{"formula": "Fe₃Co₄Ga", "sg": "P4/mmm, no. 123", "xc": "r2SCAN meta-GGA", "average Bader volume of Fe [Å^3]": 10.8, "average Bader volume of Co [Å^3]": 11.9, "average Bader volume of Ga [Å^3]": 11.9}
{"formula": "C₈H₂₀Cl₄MoO₂", "sg": "P2₁/c, no. 14", "xc": "r²SCAN+rVV10", "average Bader volume of Mo [Å^3]": 11.7, "average Bader volume of H [Å^3]": 6.2, "average Bader volume of C [Å^3]": 8.8, "average Bader volume of O [Å^3]": 10.6, "average Bader volume of Cl [Å^3]": 30.7}
{"formula": "Cu₂AuZn₂", "sg": "P4/mbm, no. 127", "xc": "r2SCAN meta-GGA", "average Bader volume of Cu [Å^3]": 12.4, "average Bader volume of Au [Å^3]": 19.6, "average Bader volume of Zn [Å^3]": 11.9}
{"formula": "Sc₃Nb₂WC₆", "sg": "C2/m, no. 12", "xc": "r2SCAN meta-GGA", "average Bader volume of Sc [Å^3]": 8.9, "average Bader volume of Nb [Å^3]": 10.8, "average Bader volume of W [Å^3]": 11.6, "average Bader volume of C [Å^3]": 13.1}
{"formula": "Cs₃La₃ZrSe₈", "sg": "R3̄m, no. 166", "xc": "r²SCAN+rVV10", "average Bader volume of Cs [Å^3]": 38.5, "average Bader volume of La [Å^3]": 22.4, "average Bader volume of Zr [Å^3]": 14.0, "average Bader volume of Se [Å^3]": 39.5}
{"formula": "La3PdAu2Hg2In", "sg": "Amm2", "xc": "r2SCAN meta-GGA", "average Bader volume of La [Å^3]": 22.5, "average Bader volume of Pd [Å^3]": 21.5, "average Bader volume of Au [Å^3]": 28.5, "average Bader volume of Hg [Å^3]": 26.8, "average Bader volume of In [Å^3]": 23.8}
{"formula": "KTeO₂F", "sg": "P2₁/c, no. 14", "xc": "r2SCAN meta-GGA", "average Bader volume of K [Å^3]": 19.9, "average Bader volume of Te [Å^3]": 19.7, "average Bader volume of O [Å^3]": 17.3, "average Bader volume of F [Å^3]": 16.6}
{"formula": "C₁₅H₂₀O₂", "sg": "Cc, no. 9", "xc": "r²SCAN+rVV10", "average Bader volume of C [Å^3]": 9.5, "average Bader volume of H [Å^3]": 6.8, "average Bader volume of O [Å^3]": 17.8}